Calculated properties

## orthorhombic VPt₂Si₃ in Pmc2₁, no. 26, +2.4% (001) biaxial strain, out-of-plane dimension fixed
DFT (r2SCAN) results
density of states within about 0.4 eV of the Fermi energy: 0.363 states/eV per atom
elastic strain energy: 20.93 meV per atom
average in-plane normal stress (+ tensile, − compressive): 9.268 GPa

## monoclinic LaAlTa₂S₈ in Cm, no. 8, (001) biaxial strain, ε = -1%
HSE06@PBE results
calculated minimum direct energy gap: 1.962 eV